β-Al0.25In0.25Ga1.5O3/β-AlGa0.5In0.5O3 interface, (−201) orientation, at the in-plane lattice constant of β-Al0.25In0.25Ga1.5O3 / a dielectric-dependent hybrid + SOC / CBO (β-AlGa0.5In0.5O3 relative to β-Al0.25In0.25Ga1.5O3): 0.255 eV / calculated band gap E_g of β-Al0.25In0.25Ga1.5O3: 4.95 eV / calculated band gap E_g of β-AlGa0.5In0.5O3: 5.14 eV
In0.9375Al0.0625As0.3125P0.6875/ZnSe0.25Te0.75 on InP(110) / HSE06 + SOC (remark: this method failed a lab check: barrier for electrons) / CBO (ZnSe0.25Te0.75 relative to In0.9375Al0.0625As0.3125P0.6875): 0.879 eV